Computed values

LAK on r²SCAN geometries run on a-InGaZnO (In:Ga:Zn = 2:1:3), In atom (bonded to 5 O; to 6 O without the defect; 2.44 Å from the defect) at an O vacancy (charge +2; the missing O was bonded to 3 In and 1 Zn; nearest metals In at 2.3 Å, In at 2.3 Å, In at 2.4 Å, Zn at 2.8 Å and Zn at 3.3 Å) (remark: such values missed their lab check, which had only other elements; a learned potential made the glass) finished: quadrupole coupling constant C_Q of ¹¹⁵In = 212 MHz
RPBE//rev-vdW-DF2 run on cyclo[C(CH3)(SiCl3)CHCHCHCH]* dissociating to (MeCp)* + SiCl3* on the silicon-terminated ZrSi2(021) surface (axes c < a < b) (remark: further bonds break past the saddle; the reactant is unbound in this method, so this means little) finished: Ea from the adsorbed reactant = 1.16 eV
r²SCAN ΔSCF on HSE06 geometries run on Al2O3/Al0.25Ga0.75N(0001), N atom (bonded to 2 Al at 1.87 to 1.89 Å and 2 Ga at 1.95 to 1.99 Å; 3.3 Å from the defect's centre; 4.1 Å into the Al0.25Ga0.75N from the interface at the Ga face (0001) of Al0.25Ga0.75N) at an N vacancy (charge -1; 4.0 Å into the Al0.25Ga0.75N from the interface at the Ga face (0001) of Al0.25Ga0.75N) in a stack (remark: atoms' shifts narrowly missed their lab check; one small model of the interface; the glass has partly ordered) finished: N 1s core-level shift relative to the same atom in the defect-free structure = -0.77 eV
PBEsol on r²SCAN geometries run on Mo(110), with half a layer of O in threefold hollows (2×1), one impact of a neutral 50 eV Ar atom, incident along the normal, aimed at a point 0.1 Å from the highest atom, which is O, on a line that passes 0.10 Å from O 1.1 Å above the top and 1.65 Å from Mo at the top, slab at 0 K, at the moment of the greatest force on the projectile (remark: not checked against measurements; one trajectory, not a mean) finished: potential energy relative to the slab at rest and the projectile at infinity = 18.93 eV